When a (301) slab of Cs2PdI2Cl4 [I4/mmm] is calculated with r2SCAN, the γ_surf is 0.15 J/m2. When ilmenite-type cadmium metastannate is calculated with HSE06, the formation energy is -1.46 eV atom⁻¹. When a (110) slab of Y2Ir [Fm-3m] is calculated with r2SCAN, the γ_surf is 1.10 J/m2. When InAl(BO3)2 [R-3] is calculated with HSE06, the computed smallest direct gap is 6.10 eV, the bandgap calculated with spin–orbit coupling (SOC) is 6.04 eV, the volumetric mass density is 4.73 g/cm3 and the E_hull (compound itself excluded from the hull) is 7 meV/atom.